Task: estimate the DD-RSH-CAM with spin-orbit coupling result for MgCd₄Ge₂Te₄Se₃ (No. 156).
Answer: computed smallest vertical gap relative to the band gap E_g, both from DD-RSH-CAM 0.06 eV

Task: estimate the Boltzmann equation in r2SCAN+U result for NiTi₂O₅ (No. 63) (remark: without scattering by spins).
Answer: κ_L,max/κ_L,min at 300 K from the r²SCAN+U phonon BTE 1.09, κ_lat along the lowest-conductivity axis (T = 300 K, BTE, r²SCAN+U) 8.64 W/m·K and average κ_lat (r2SCAN+U, 300 K) 8.91 W/m·K

Q: What does HSE06 hybrid DFT give for KNaSnSi₃As₆ (No. 2)?
A: The computed E_gap is 1.30 eV.

Q: What does r2SCAN+rVV10 give for a (111)-oriented Ca₂(O₂)F₂ surface (No. 11)?
A: The surface energy per unit area is 0.87 J/m2.

Task: estimate the r2SCAN+U result for KBa₇Fe₂Ti₃Nb₃O₂₄ (No. 156).
Answer: atomic volume 13.5 Å^3/atom

Q: What does r2SCAN+rVV10 give for BaTiWO₆ (No. 26)?
A: The atomic volume is 13.1 Å^3/atom.

Task: estimate the r2SCAN meta-GGA result for Zr₃B₄Se (No. 166).
Answer: net magnetic moment μ 0.00 Bohr magnetons per atom

Task: estimate the r2SCAN meta-GGA result for PdCrNbO₆ (No. 113).
Answer: rigidity modulus 92 GPa and modulus of elasticity 242 GPa

Q: What does r2SCAN meta-GGA give for a (112̄0)-oriented MgSi₁₀C₁₀ surface (No. 156)?
A: The E_vac − E_VBM is 5.12 eV.

Q: What does r2SCAN meta-GGA give for MgAl₂SiP₄ (No. 82) (temperature: 300)?
A: The phonon thermal conductivity κ_ph in the direction where it is highest, from the Boltzmann equation with r2SCAN at 300 K is 46.52 W/m·K, the lattice contribution to the thermal conductivity at 300 K (directional average, single isotope per element, r2SCAN + BTE) is 45.27 W/m·K, the r2SCAN BTE 4ph share of heat-carrying phonon scattering at T = 300 K is 6.6 %, the phonon MFP at 50% of cumulative κ_L at 300 K from the Boltzmann transport equation with r2SCAN is 235.0 nm, the r2SCAN phonon thermal conductivity in the a direction at 300 K from Boltzmann transport theory is 46.52 W/m·K and the κ_ph(300 K) parallel to b from the Peierls–Boltzmann equation at the r²SCAN level is 46.52 W/m·K.

Task: estimate the r2SCAN meta-GGA result for a (131)-oriented HfTi₅N₆ surface (No. 12).
Answer: surface energy per unit area 1.50 J/m2

Q: What does r2SCAN meta-GGA give for a (303̄2)-oriented Sc₂WB₆ surface (No. 191)?
A: The surface energy per unit area is 2.83 J/m2.

Q: What does DFT-LDA give for La₃Rh₉SiB₅ (No. 189)?
A: The formation energy per atom is -0.72 eV atom⁻¹.

Task: estimate the r2SCAN meta-GGA result for Cu2BeGeS4 (I-4).
Answer: formation energy per atom -0.62 eV atom⁻¹

Q: What does r2SCAN+rVV10 give for hexagonal ZIS (No. 164)?
A: The formation energy per atom is -0.76 eV atom⁻¹.

Task: estimate the r2SCAN meta-GGA result for Sr₄Sn₃O₁₀ (No. 139).
Answer: volumetric mass density 6.06 g/cc, energy relative to the most stable decomposition products 20 meV atom⁻¹ and cohesive energy (E_coh) 5.20 eV atom⁻¹

Q: What does r2SCAN meta-GGA give for La₈Pt₃Te₅ (No. 166)?
A: The formation energy per atom is -1.58 eV atom⁻¹.

Q: What does r2SCAN meta-GGA give for PtSnO₄ (No. 109)?
A: The computed E_g^dir is 1.30 eV.

Q: What does r2SCAN meta-GGA give for Ba3Al2TiO4(BO3)2F2 (Amm2)?
A: The atomic volume is 12.3 Å^3/atom.

Task: estimate the r2SCAN+D4 result for AgSbTe3 (R3m).
Answer: formation energy per atom -0.03 eV atom⁻¹

Q: What does r2SCAN meta-GGA give for Cu₃GaS₄ (No. 17)?
A: The atomic volume is 17.9 Å^3/atom.

Task: estimate the r2SCAN meta-GGA result for Mg₃Zr₄N₇ (No. 146).
Answer: atomic volume 11.5 Å^3/atom

Experiment gives V2O5 (Pmmn) an electronic permittivity of 4.
Q: What does r2SCAN meta-GGA give for α-vanadium(V) oxide (No. 59)?
A: The ion-clamped dielectric constant (r²SCAN) is 5.26.

Task: estimate the r2SCAN meta-GGA result for Zr3Zn3N (Fd-3m).
Answer: r2SCAN electron-phonon resistivity at 300 K in the lowest-resistivity direction, including any SOC correction 127.89 μΩ-cm

Task: estimate the PBE0 result for tetragonal Sr₂MgTeO₆.
Answer: computed E_gap 5.47 eV

Task: estimate the r2SCAN meta-GGA result for Nb2MoTcB6 (Amm2).
Answer: maximum local magnetic moment 0.38 μB, magnetization 0.00 T, modulus of the electron spin polarization P(E_F) 0.00 % and E(lowest non-FM order) − E(FM) -11 meV per magnetic atom

Q: What does DFT (PBEsol) give for the (10-13) surface of Ti5PS4 (P-6m2)?
A: The surface energy per unit area is 1.72 J/m2.

Task: estimate the r2SCAN+rVV10 result for HgCd₂SeS₂ (No. 36).
Answer: net magnetic moment μ 0.00 Bohr magnetons per atom

Q: What does r2SCAN+rVV10 give for TlAgBi₂SnSe₃S₂ (No. 160)?
A: The volumetric mass density is 7.37 g/cc, the energy relative to the most stable decomposition products is 29 meV atom⁻¹ and the cohesive energy (E_coh) is 3.25 eV atom⁻¹.

Q: What does HSE06 hybrid DFT give for LaAl₃(BO₃)₄ (No. 155)?
A: The formation energy per atom is -2.94 eV atom⁻¹.

Task: estimate the r2SCAN meta-GGA result for Lu₃HfPt₄Sn₄ (No. 121).
Answer: bulk modulus 119 GPa

Task: estimate the r2SCANh result for La₃Sc₂Ga₃O₁₂ (lanthanum scandium gallium garnet) (No. 230).
Answer: net magnetic moment μ 0.00 Bohr magnetons per atom